DFT results

[r²SCAN ΔSCF on r²SCAN+rVV10 geometries] bare Cu(111), Si atom (in SiH3; bonded to 3 H, and to 3 Cu of the surface) of the adsorbed product of the step SiH4 → SiH3* + H*, coverage 1.14 per nm² (remark: its lab check passed, but had no case like this; the product may have lower forms): binding energy of the Si 2p3/2 photoemission line (zero at the Fermi level, calibrated using one measured line) = 99.58 eV
[r²SCAN ΔSCF on r²SCAN+rVV10 geometries] clean c-TaN(100) with a distorted structure, Si atom (in C3H9Si; bonded to 3 C, and to Ta of the surface) of reacted SiMe3(NHSiMe3) (split into C3H10NSi (on Ta) and C3H9Si (on Ta)), adsorbate coverage of 0.65 per nm² (remark: its lab check passed, but had no case like this; the thin slab distorts; the surface is metastable, as it has a lower form; the slab is probably too thin, so it may be 0.4 eV off; other products may be lower): binding energy of the Si 2p3/2 photoemission line (zero at the Fermi level, calibrated using one measured line) = 99.68 eV